La2ReOs2B5 (space group C2) by DFT (r2SCAN) -> field gradient Vzz (La) -19.0 ×10²¹ V/m², field gradient's asymmetry (La) 0.33, quadrupole coupling size (La) 94.5 MHz, highest NQR line (La) 20.0 MHz, field gradient Vzz (Re) 54.3 ×10²¹ V/m², field gradient's asymmetry (Re) 0.49
Sc6Ir2In (space group Immm) by DFT (r2SCAN) -> volume 21.5 Å³ per atom
YNpAs2 (space group P4/mmm, tetragonal) by DFT (r2SCAN) -> mean Bader basin volume (Y) 16.0 Å³, mean Bader basin volume (Np) 22.0 Å³, mean Bader basin volume (As) 32.1 Å³
Ti5V(PO4)6 (space group P1) by r2SCAN+U -> largest spin moment within a sphere 1.50 μB
LaYAg (space group Cmcm, orthorhombic) by DFT (r2SCAN) -> mean Bader charge (La) 1.11 e, mean Bader charge (Y) 0.55 e, mean Bader charge (Ag) -1.66 e
Y2MgPd4Ge3 (space group P-4m2, tetragonal) by DFT (r2SCAN) -> mean Bader charge (Y) 1.79 e, mean Bader charge (Mg) 1.55 e, mean Bader charge (Pd) -1.07 e, mean Bader charge (Ge) -0.28 e
Ra2MgPtO6 (space group Fm-3m, cubic) by DFT (r2SCAN) -> mean spins with what they induce (Pt) 1.99 μB
V2Ru5Ir (space group Cm) by DFT (r2SCAN) -> reflectance (450 nm) 70 %, reflectance (550 nm) 68 %, reflectance (633 nm) 66 %, reflectance (650 nm) 65 %
AcZnAl3 (space group I4mm, tetragonal) by DFT (r2SCAN) -> formation energy -0.42 eV per atom
Zr5CoPt2 (space group Pbam, orthorhombic) by DFT (r2SCAN) -> width of hyperbolic range 0.00 eV, mean interband ε2 from 800 to 2500 nm 52
Sr2DySbO6 (space group P21/c, monoclinic) by DFT (r2SCAN) -> formation energy -2.95 eV per atom
Sn2TeSe6 (space group C2/m) by r2SCAN+rVV10 -> bulk modulus 30 GPa